LiGaSTe [R3m, #160]
functional: PBEsol
volume per atom: 24.6 Å3/atom

hafnium titanate (HfTiO4) [P21/m, #11]
functional: r2SCAN
low-frequency dielectric constant: 10.2
measured: HfTiO4 (Pbcn): static permittivity 33.3 (ceramic, quenched (high) form)